[ωB97M-V//r2SCAN+rVV10] RuCp2 adsorbed on Ge(111), with one H on each top Ge atom, coverage 0.80 per nm², intact (remark: not checked against measurements): adsorption energy E_ads (negative = exothermic) = -0.50 eV
[r2SCAN+rVV10//rev-vdW-DF2] atomic Cl adsorbed on Si-terminated IrSi(011) (axes b < a < c) precovered with 5.1 F per nm², 1.57 nm² cell (remark: the same calculation in rev-vdW-DF2 missed its lab check on clean surfaces): E_ads (negative if bound) = -2.86 eV, adsorption energy penalty vs. the clean surface (positive = weaker binding) = 0.94 eV
[optB88-vdW//rev-vdW-DF2] TiCpCl3 adsorbed on Al-terminated Al3Ti(110) precovered with 8.6 Cl per nm², 1.4 nm² cell (remark: the same calculation in rev-vdW-DF2 missed its lab check on clean surfaces; the surface itself rearranges; an adsorbed state may be short-lived; may include a further rebuilding of the surface; the layer is metastable): E_ads (negative if bound) = -0.76 eV
[optB88-vdW//rev-vdW-DF2] N₂ adsorbed on the Ir (100) facet (remark: the same calculation in rev-vdW-DF2 missed its lab check): E_ads (negative if bound) = -0.68 eV, E_f (vs. NH₃(g), H₂(g)) = 0.87 eV
[RPBE-D3//r2SCAN+rVV10] CoCp(CO)2 adsorbed on GaN(0001), with OH on three in four of the top Ga atoms and H2O on the rest, coverage 0.95 per nm², intact (remark: not checked against measurements; the slab has an unscreened polarization field; the surface is metastable, as it has a lower form): adsorption energy E_ads (negative = exothermic) = -0.56 eV
[HSE06-D3//r2SCAN+rVV10] RuO₄ adsorbed on the clean β-Si₃N₄(0001) surface, coverage 0.67 per nm², intact (remark: not checked against measurements; not fully relaxed; the surface is metastable, as it has a lower form): adsorption energy E_ads (negative = exothermic) = -6.88 eV
[RPBE//rev-vdW-DF2] SiHCl₃/NiSi(111) (Ni/Si termination, acac precoverage 1.9 × 10¹⁴ cm⁻²), 1.54 nm² cell, acac: acetylacetonate (remark: the same calculation in rev-vdW-DF2 missed its lab check on clean surfaces): E_ads (negative if bound) = 0.32 eV
[RPBE-D3//r2SCAN+rVV10] ClF3 adsorbed on fluorinated bixbyite Y2O3(111), with 3.1 bridging F per nm², coverage 0.52 per nm², intact (remark: not checked against measurements; at best metastable, as a reacted form is lower in r2SCAN+rVV10): adsorption energy E_ads (negative = exothermic) = -1.65 eV